Computed values

r²SCAN+U predicts that the (110) surface of Mg2NiO4 (space group Imma) (ending in half a plane of Mg over MgNiO4) has a γ_surf of 1.12 J m-2. r2SCAN meta-GGA gives the (10-10) surface of Zr5ZnSb3 (space group P63/mcm) (ending in Sb over Zr) a γ_surf of 1.24 J m-2. r²SCAN+rVV10 predicts that the (01-12) surface of LuNb6Cl18 (space group R-3) (ending in 2 Cl over Cl) has a γ_surf of 0.27 J m-2. r2SCAN meta-GGA predicts that the (110) B2 AlPd surface (top layer AlPd, then AlPd) has a γ_surf of 1.33 J m-2. r2SCAN meta-GGA predicts that the (110) Pd₃Ti₂ surface (space group Cmcm, #63) (top layer Pd, then Ti) has a γ_surf of 1.91 J m-2. r2SCAN meta-GGA gives the (10-11) surface of covellite CuS (space group P63/mmc) (ending in CuS over Cu) a γ_surf of 0.66 J m-2. r²SCAN+rVV10 predicts that the (10-1) surface of CaBiCuSe3 (space group P21/m) (ending in Ca over Se) has a γ_surf of 0.53 J m-2. r2SCAN meta-GGA predicts that the (101̄0) O₆RhSrTe surface (space group P3̄1c, #163) (top layer Te (out of RhTe), then a half layer of O, a half layer of O, Rh (out of RhTe) and Sr₂O₄) has a γ_surf of 1.13 J m-2. r2SCAN meta-GGA gives the (100) surface of LuBiO3 (space group Pnma) (ending in 2 O over BiO, 2 Lu, BiO, 2 O, 2 O and BiO) a γ_surf of 0.98 J m-2. r2SCAN meta-GGA predicts that the (0001) surface of K2Mg2Si2O7 (space group P-31m) (ending in half a plane of K2O over Si) has a γ_surf of 1.12 J m-2. r2SCAN meta-GGA gives the (112̄0) O₆SnSr₄ surface (space group R3̄c, #167) (top layer 2 Sr, then 2 O) a γ_surf of 0.87 J m-2. r2SCAN meta-GGA predicts that the (001) DyGaPd₂ surface (space group Pnma, #62) (top layer DyGa, then 2 Pd) has a γ_surf of 1.42 J m-2. r2SCAN meta-GGA gives the (100) Heusler AuCuZn₂ surface (space group Fm3̄m, #225) (top layer a half layer of Zn, then CuAu) a γ_surf of 1.24 J m-2. r2SCAN meta-GGA gives the (101̄0) GdNiP surface (space group P6₃/mmc, #194) (top layer a half layer of Gd, then NiP) a γ_surf of 1.87 J m-2. r2SCAN meta-GGA gives the (011̄2) LiO₆RuSr₃ surface (space group R3̄c, #167) (top layer a half layer of LiSr, then O) a γ_surf of 1.07 J m-2. r2SCAN meta-GGA gives the (10-11) surface of TaRu3 (space group R-3m) (ending in half a plane of Ru over 2 Ru and TaRu) a γ_surf of 2.82 J m-2. r2SCAN meta-GGA gives the (001) Ba₂LaNbO₆ surface (space group C2/m, #12) (top layer a half layer of La, then O) a γ_surf of 1.21 J m-2. r²SCAN+U gives the (011) surface of NaFeF3 (space group Cmcm) (ending in F over F and F) a γ_surf of 0.59 J m-2. r2SCAN meta-GGA predicts that the (100) Al₂O₅Ti surface (space group Cmc2₁, #36) (top layer Al2O5Ti, then Al2O5Ti) has a γ_surf of 1.17 J m-2. r2SCAN meta-GGA gives the (100) Ni₃Sn surface (space group Pmmn, #59) (top layer Ni₃Sn, then Ni₃Sn) a γ_surf of 1.58 J m-2. r²SCAN+U gives the (110) O₄WZn₂ surface (space group C2/c, #15) (top layer Zn, then O) a γ_surf of 0.65 J m-2. r²SCAN+rVV10 gives the (111) SbTb surface (space group Fm3̄m, #225) (top layer a half layer of Tb, then Sb) a γ_surf of 1.64 J m-2. r²SCAN+U+rVV10 gives the (101) surface of Cs3CoBr5 (space group I4/mcm) (ending in half a plane of Br over Br and Cs) a γ_surf of 0.24 J m-2. r²SCAN+U gives the (101̄) Ca₂CrNbO₆ surface (space group P2₁/c, #14) (top layer 2 O, then O) a γ_surf of 1.53 J m-2.